First-principles data

| Crystal | Symmetry | System | Functional | Remark | Result |
|---|---|---|---|---|---|
| rutile TiO2 | P42/mnm | vanadium (V, which isn't a vacancy) on Ti's site, net spin 1 μB at charge 0 and 2 μB at charge -1 | r²SCAN | depends on the cell's size; such values missed their lab check | Franck–Condon energy E_FC in final charge state 0, from the ground-state geometry of initial charge state -1 0.76 eV; Huang–Rhys factor in charge state 0, starting from the geometry of charge state -1 20; effective phonon energy at charge 0, 0/-1 configuration coordinate 29 meV; effective phonon energy at charge -1, 0/-1 configuration coordinate 24 meV |
| hexagonal lanthanum sesquioxide | - | substitutional germanium impurity at the lanthanum site, total magnetization (μB): 1 for q = 0, 0 for q = -1, metastable minimum for q = 0 | DD-r2SCAN | one charge is never the lowest (negative U); such values missed their lab check | Franck–Condon energy E_FC in final charge state 0, from the ground-state geometry of initial charge state -1 1.30 eV; Huang–Rhys factor in charge state 0, starting from the geometry of charge state -1 35; effective phonon energy at charge 0, 0/-1 configuration coordinate 33 meV; Franck–Condon energy E_FC in final charge state -1, from the ground-state geometry of initial charge state 0 1.37 eV; Huang–Rhys factor in charge state -1, starting from the geometry of charge state 0 38; effective phonon energy at charge -1, 0/-1 configuration coordinate 32 meV |
| wurtzite ZnO | P63mc | In on Zn's site next to a vacancy of O, net spin 0 μB at charge +3 and 1 μB at charge +2, in a metastable form at charge +2 | r²SCAN | one charge is never the lowest (negative U); the pair isn't bound at some charges; one charge would lose its carrier to a band; from an extrapolated curve; such values missed their lab check | Franck–Condon energy E_FC in final charge state +2, from the ground-state geometry of initial charge state +3 1.24 eV |
| zinc blende gallium(III) antimonide | - | substitutional copper impurity at the gallium site, total magnetization (μB): 1 for q = -1, 0 for q = -2 | HISS | depends on the cell's size; such values missed their lab check | Franck–Condon energy E_FC in final charge state -1, from the ground-state geometry of initial charge state -2 0.04 eV; Huang–Rhys factor in charge state -1, starting from the geometry of charge state -2 3.6; effective phonon energy at charge -1, -1/-2 configuration coordinate 11 meV; Franck–Condon energy E_FC in final charge state -2, from the ground-state geometry of initial charge state -1 0.05 eV; Huang–Rhys factor in charge state -2, starting from the geometry of charge state -1 4.2; effective phonon energy at charge -2, -1/-2 configuration coordinate 12 meV |
| monoclinic ZrO2 | P21/c | Tc on Zr's site, net spin 3 μB at charge 0 and 2 μB at charge -1 | HSE | such values missed their lab check | Franck–Condon energy E_FC in final charge state 0, from the ground-state geometry of initial charge state -1 0.84 eV; Huang–Rhys factor in charge state 0, starting from the geometry of charge state -1 13; effective phonon energy at charge 0, 0/-1 configuration coordinate 56 meV; Franck–Condon energy E_FC in final charge state -1, from the ground-state geometry of initial charge state 0 0.82 eV; Huang–Rhys factor in charge state -1, starting from the geometry of charge state 0 13; effective phonon energy at charge -1, 0/-1 configuration coordinate 54 meV |
| beta-Ga2O3 | C2/m | C on O's site next to a vacancy of O, on the O site with 3 Ga neighbours at a mean 1.91 Å and the O site with 4 Ga neighbours at a mean 2.01 Å, net spin 0 μB at charge 0 and 1 μB at charge -1 | HSE | one charge is never the lowest (negative U); such values missed their lab check | Franck–Condon energy E_FC in final charge state 0, from the ground-state geometry of initial charge state -1 1.72 eV |
| monoclinic hafnium(IV) oxide | - | calcium–fluorine defect pair (Ca_Hf–F_i), total magnetization (μB): 0 for q = -1, 1 for q = -2 | HSE | the same atoms are lower as another defect; a lower electronic state was found; it has rearranged away from the named sites; one charge is never the lowest (negative U); such values missed their lab check | Franck–Condon energy E_FC in final charge state -1, from the ground-state geometry of initial charge state -2 2.79 eV; Huang–Rhys factor in charge state -1, starting from the geometry of charge state -2 50; effective phonon energy at charge -1, -1/-2 configuration coordinate 54 meV; effective phonon energy at charge -2, -1/-2 configuration coordinate 34 meV |
| theta-aluminum(III) oxide | - | aluminum vacancy defect, on Al bonded to 4 O at 1.77 Å on average, magnetization 2 μB per cell at charge +1 and 3 μB per cell at charge 0 | HSE | the spin is unsure; such values missed their lab check | Franck–Condon energy E_FC in final charge state +1, from the ground-state geometry of initial charge state 0 1.32 eV |
| bixbyite In2O3 | Ia-3 | N on O's site next to a vacancy of O, net spin 0 μB at charge +3 and 1 μB at charge +2, in a metastable form at charge +2 | HSE | one charge is never the lowest (negative U); the pair isn't bound at some charges; depends on the cell's size; from an extrapolated curve; such values missed their lab check | Franck–Condon energy E_FC in final charge state +2, from the ground-state geometry of initial charge state +3 0.26 eV; Huang–Rhys factor in charge state +2, starting from the geometry of charge state +3 6.5 |
| zinc blende indium monophosphide | - | interstitial phosphorus, total magnetization (μB): 0 for q = +3, 1 for q = +2 | r²SCAN | one charge is never the lowest (negative U); such values missed their lab check | Franck–Condon energy E_FC in final charge state +3, from the ground-state geometry of initial charge state +2 0.54 eV; Franck–Condon energy E_FC in final charge state +2, from the ground-state geometry of initial charge state +3 0.68 eV |
| HfSiO4 (hafnium(IV) silicate) | No. 141 | substitutional cobalt impurity at the hafnium site, total magnetization (μB): 6 for q = +1, 5 for q = 0 | HISS | the same atoms are lower as another defect; the spin is unsure; from an extrapolated curve; such values missed their lab check | Franck–Condon energy E_FC in final charge state +1, from the ground-state geometry of initial charge state 0 1.45 eV; Huang–Rhys factor in charge state +1, starting from the geometry of charge state 0 40 |
| 4H-carborundum | - | oxygen–hydrogen defect pair (O_C–H_i), quasi-cubic (k) C site, total magnetic moment 1 μB for q = 0 and 0 μB for q = -1, metastable configuration for q = 0 | HISS | from an extrapolated curve; such values missed their lab check | Franck–Condon energy E_FC in final charge state -1, from the ground-state geometry of initial charge state 0 1.32 eV |